Simulation summary

Within DFT-r2SCAN, monoclinic Hf2Ni7 [C2/m] is found to have a modulus of rigidity (G) of 85.5 GPa, a tensile modulus of 226 GPa, a Poisson's ratio σ of 0.32, a mass per unit volume of 11.4 g cm⁻³, a bulk modulus B of 207 GPa and a universal anisotropic index of 0.54.